With r²SCAN, we obtain for a self-supporting film (orientation (111), thickness 2.18 nm) of nickel disilicide [Fm3̄m] (21-atomic-layer slab, Si-terminated on both sides, unrelaxed spacing of 0.78 Å to the subsurface Ni layer, T = 300 K, transport along [101̄], projected onto atomic spheres) a share of the ballistic conductance (layer 1 from the top, Si) of 4.5 %, a share of the ballistic conductance (layer 2 from the top, Ni) of 10.2 %, a share of the ballistic conductance (layer 3 from the top, Si) of 1.7 %, a share of the ballistic conductance (layer 4 from the top, Si) of 2.1 %, a share of the ballistic conductance (layer 5 from the top, Ni) of 8.2 % and a share of the ballistic conductance (layer 6 from the top, Si) of 2.5 %.
Calculations on a self-supporting film (orientation (111), thickness 1.15 nm) of aluminum [Fm3̄m] (slab of 5 atomic layers, ordered N adlayer (7.3 atoms/nm²) on the top surface, 300 K, transport along [101̄], projected onto atomic spheres) with r²SCAN yield a share of the ballistic conductance (on the adsorbed N) of 7.5 %, a share of the ballistic conductance (layer 1 from the top) of 12.4 %, a share of the ballistic conductance (layer 2 from the top) of 18.7 %, a share of the ballistic conductance (layer 3 from the top) of 19.0 %, a share of the ballistic conductance (layer 4 from the top) of 21.5 % and a share of the ballistic conductance (layer 5 from the top) of 21.0 %.
Calculations on a self-supporting film (orientation (0001), thickness 2.99 nm) of ruthenium [P6₃/mmc] (14 monolayers, 300 K, transport along [112̄0], projected onto atomic spheres) with r²SCAN yield a share of the ballistic conductance (layer 7 from the top) of 7.2 %.
Calculations on a freestanding [0001]-oriented nanowire, 0.61 nm in diameter, of tungsten carbide [P6̄m2] (8 atoms per unit cell, composition W₄C₄, T = 300 K, transport along the wire axis, projected onto atomic spheres) with r²SCAN (remark: partly reconstructed from the ideal cut; magnetic here, unlike the bulk, perhaps spuriously; functionals differ widely on its moments) yield a share of the ballistic conductance (on the undercoordinated atoms) of 75.0 %.
With r²SCAN, we obtain for a self-supporting film (orientation (111), thickness 3.06 nm) of nickel monoaluminide [Pm3̄m] (37 atomic layers thick, Al-terminated top and bottom, current in the [101̄] direction at 300 K, site-projected within atomic spheres) a share of the ballistic conductance (layer 19 from the top, Al) of 0.5 %.
Calculations on a free-standing 0.75 nm diameter [100] nanowire of Mo [Im-3m] (9 atoms per repeat, 300 K, current along the wire, by projection on atomic spheres) with r²SCAN (remark: magnetic here, unlike the bulk, perhaps spuriously; functionals differ widely on its moments; another spin state competes) yield a share of the ballistic conductance (on the undercoordinated atoms) of 91.0 %.
Calculations on a self-supporting film (orientation (110), thickness 0.7 nm) of tantalum [Im3̄m] (3 monolayers, 300 K, transport along [11̄1̄], projected onto atomic spheres) with r²SCAN yield a share of the ballistic conductance (layer 1 from the top) of 39.1 % and a share of the ballistic conductance (layer 2 from the top) of 21.9 %.
Calculations on a self-supporting film (orientation (110), thickness 1.9 nm) of ruthenium aluminide [Pm3̄m] (slab of 9 atomic layers, ordered H adlayer (7.9 atoms/nm²) on the top surface, 300 K, transport along [001], projected onto atomic spheres) with r²SCAN (remark: a slightly lower magnetic state may exist) yield a share of the ballistic conductance (on the adsorbed H) of 0.1 %, a share of the ballistic conductance (layer 1 from the top, Al/Ru) of 9.4 %, a share of the ballistic conductance (layer 2 from the top, Al/Ru) of 9.3 %, a share of the ballistic conductance (layer 3 from the top, Al/Ru) of 11.1 %, a share of the ballistic conductance (layer 4 from the top, Al/Ru) of 11.6 % and a share of the ballistic conductance (layer 5 from the top, Al/Ru) of 11.9 %.
Calculations on a self-supporting film (orientation (100), thickness 0.66 nm) of cobalt monosilicide [P2₁3] (12 at. layers, each face Co/Si-term. and cut 0.87 Å above next Co/Si layer, ordered N(ads) on top face, 5.2 at./nm², T = 300 K, I ∥ higher-conductance in-plane <100>, atomic-sphere-projected) with r²SCAN (remark: magnetic here, unlike the bulk, perhaps spuriously; functionals differ widely on its moments) yield a share of the ballistic conductance (layer 6 from the top, Si) of 1.5 %, a share of the ballistic conductance (layer 7 from the top, Si) of 1.2 %, a share of the ballistic conductance (layer 8 from the top, Co) of 11.2 %, a share of the ballistic conductance (layer 9 from the top, Co) of 23.3 %, a share of the ballistic conductance (layer 10 from the top, Si) of 3.0 % and a share of the ballistic conductance (layer 11 from the top, Si) of 2.0 %.
With r²SCAN, we obtain for a self-supporting film (orientation (112̄0), thickness 0.32 nm) of palladium silicide [P6̄2m] (5 atomic layers, unlike faces with the top one Pd-terminated and cut 0.44 Å above the next Pd layer, 300 K, current along [0001], by projection on atomic spheres) a share of the ballistic conductance (layer 1 from the top, Pd) of 10.8 %, a share of the ballistic conductance (layer 2 from the top, Pd) of 28.3 %, a share of the ballistic conductance (layer 3 from the top, Pd) of 21.9 %, a share of the ballistic conductance (layer 4 from the top, Si) of 18.1 % and a share of the ballistic conductance (layer 5 from the top, Pd) of 20.8 %.
Calculations on a freestanding [100]-oriented nanowire, 1.68 nm in diameter, of iridium [Fm3̄m] (longitudinal transport at 300 K, 60 atoms per period, from projections onto atom-centered spheres) with r²SCAN (remark: the k-mesh may miscount a channel) yield a share of the ballistic conductance (on the undercoordinated atoms) of 53.0 %.
With r²SCAN, we obtain for a free-standing 1.13 nm thick (110) film of CuAl2 [I4/mcm] (11 atomic layers, both faces Al-terminated and cut 0.77 Å above the next Cu layer, 300 K, current along [001], by projection on atomic spheres) a share of the ballistic conductance (layer 1 from the top, Al) of 3.7 %, a share of the ballistic conductance (layer 2 from the top, Cu) of 20.3 %, a share of the ballistic conductance (layer 3 from the top, Al) of 4.1 %, a share of the ballistic conductance (layer 4 from the top, Al) of 7.6 %, a share of the ballistic conductance (layer 5 from the top, Al) of 4.5 % and a share of the ballistic conductance (layer 6 from the top, Cu) of 19.8 %.
Calculations on a free-standing 3.04 nm thick (100) film of Cu [Fm-3m] (17 atomic layers, 300 K, current along [011], by projection on atomic spheres) with r²SCAN yield a share of the ballistic conductance (layer 7 from the top) of 5.9 %, a share of the ballistic conductance (layer 8 from the top) of 5.9 % and a share of the ballistic conductance (layer 9 from the top) of 6.0 %.
Calculations on a self-supporting film (orientation (111), thickness 3.07 nm) of scandium trialuminide [Pm3̄m] (slab of 13 atomic layers, ordered H adlayer (3.5 atoms/nm²) on the top surface, 300 K, transport along [101̄], projected onto atomic spheres) with r²SCAN yield a share of the ballistic conductance (on the adsorbed H) of 0.1 %, a share of the ballistic conductance (layer 1 from the top, Al/Sc) of 7.7 %, a share of the ballistic conductance (layer 2 from the top, Al/Sc) of 7.7 %, a share of the ballistic conductance (layer 3 from the top, Al/Sc) of 6.2 %, a share of the ballistic conductance (layer 4 from the top, Al/Sc) of 7.1 % and a share of the ballistic conductance (layer 5 from the top, Al/Sc) of 8.4 %.
With r²SCAN, we obtain for a self-supporting film (orientation (100), thickness 1.24 nm) of cobalt disilicide [Fm3̄m] (9 atomic planes, Si termination on each side, ordered N adsorption on the top surface at 7.1 atoms nm⁻², [011] transport at 300 K, from projections onto atom-centered spheres) a share of the ballistic conductance (layer 6 from the top, Co) of 18.0 %, a share of the ballistic conductance (layer 7 from the top, Si) of 5.2 %, a share of the ballistic conductance (layer 8 from the top, Co) of 27.4 % and a share of the ballistic conductance (layer 9 from the top, Si) of 14.1 %.
Calculations on a freestanding [100]-oriented nanowire, 0.83 nm in diameter, of titanium nitride [Fm3̄m] (24 atoms per unit cell, composition Ti₁₂N₁₂, T = 300 K, transport along the wire axis, projected onto atomic spheres) with r²SCAN yield a share of the ballistic conductance (on the undercoordinated atoms) of 82.0 %.